Compound, Symmetry, Case, Theory, Remark, Result
alpha-quartz silica, No. 154, Si-site Sr (SrSi), HSE06, this charge state isn't settled, Sr–O nearest-neighbour bond length for charge 0 2.27 Å; displacement of Sr from the lattice site in charge state 0 1.54 Å; Sr–O nearest-neighbour bond length for charge -2 2.24 Å; displacement of Sr from the lattice site in charge state -2 0.33 Å
zincite (zinc oxide), -, Zn-site Sr (SrZn), HSE06, -, Sr–O nearest-neighbour bond length for charge 0 2.26 Å; displacement of Sr from the lattice site in charge state 0 0.01 Å
polar orthorhombic zirconia, -, Zr-site Sr (SrZr), DD-RSH-CAM, this charge state isn't settled, Sr–O nearest-neighbour bond length for charge -2 2.27 Å; displacement of Sr from the lattice site in charge state -2 0.11 Å